Calculated properties

At the PBEsol level, manganese monotelluride (P63/mmc) (+0.75% shear deformation between [0001] and [1-100]) (remark: doubtful) shows a longest center-to-vertex distance in the Mn coordination polyhedron of 3.120 angstrom. According to PBEsol, Mn2IrCo (C2/m) ((001) biaxial strain, ε = +2%) (remark: not the ground state) has a longest center-to-vertex distance in the Mn coordination polyhedron of 2.612 angstrom and a strain component in the direction normal to (001) of -1.401 %. At the PBEsol level, MnFe2Ni3 (P2/m) ((001) biaxial strain, ε = -1.5%) shows a longest center-to-vertex distance in the Mn coordination polyhedron of 2.481 angstrom and a strain component in the direction normal to (001) of 0.510 %. According to PBE, Mn2FeCo3Ni6 (Pmm2) (-0.8% biaxial strain in the (001) plane) has a longest center-to-vertex distance in the Mn coordination polyhedron of 2.544 angstrom and a strain component in the direction normal to (001) of 0.858 %. According to PBE, Rb2MnSe2 (Ibam) ((100) biaxial strain, ε = +2.4%) has a longest center-to-vertex distance in the Mn coordination polyhedron of 2.587 angstrom and a strain component in the direction normal to (100) of -2.116 %. According to PBE, Mn2AlO4 (Imma) ((001) biaxial strain, ε = +1%) has a longest center-to-vertex distance in the Mn coordination polyhedron of 2.180 angstrom and a strain component in the direction normal to (001) of -0.880 %. At the PBE level, MnGe3S2Se2 (Imm2) ((001) biaxial strain, ε = -1.5%) shows a longest center-to-vertex distance in the Mn coordination polyhedron of 2.839 angstrom and a strain component in the direction normal to (001) of 0.478 %. At the PBEsol level, MnFe2Pd3Ni6 (Pmm2) ((001) biaxial strain, ε = +2.4%) shows a longest center-to-vertex distance in the Mn coordination polyhedron of 2.619 angstrom and a strain component in the direction normal to (001) of -2.748 %. According to PBE, MnCoSb2As2 (Pm) (under an applied pressure of 8 GPa) has a longest center-to-vertex distance in the Mn coordination polyhedron of 2.556 angstrom and a volume change of -9.323 %. According to PBEsol, W3MnCo4P4 (Pm) ((010) biaxial strain, ε = -0.8%) has a longest center-to-vertex distance in the Mn coordination polyhedron of 2.544 angstrom. At the PBEsol level, MnFeCo2Ni4 (C2/m) (uniaxial [001] strain of -1.2%) shows a longest center-to-vertex distance in the Mn coordination polyhedron of 2.469 angstrom and a mean lateral strain ε_lat of 0.336 %. According to PBE, MnCoB8 (P2/m) ((001) biaxial strain, ε = +1.5%) has a longest center-to-vertex distance in the Mn coordination polyhedron of 2.297 angstrom and a strain component in the direction normal to (001) of -0.612 %. According to PBEsol, MnPtTe2 (Imm2) has a longest center-to-vertex distance in the Mn coordination polyhedron of 2.820 angstrom. According to PBE, Mn2FeO3 (P2/m) ((001) biaxial strain, ε = -0.75%) has a longest center-to-vertex distance in the Mn coordination polyhedron of 2.217 angstrom and a strain component in the direction normal to (001) of 0.688 %. According to PBEsol, MnFe2Ni9 (Cmmm) (under an applied pressure of 9 GPa) has a longest center-to-vertex distance in the Mn coordination polyhedron of 2.461 angstrom and a volume change of -3.728 %. At the PBE level, MnCoPd2 (Pmmm) (+2.4% biaxial strain in the (100) plane) shows a longest center-to-vertex distance in the Mn coordination polyhedron of 2.798 angstrom and a strain component in the direction normal to (100) of -1.576 %.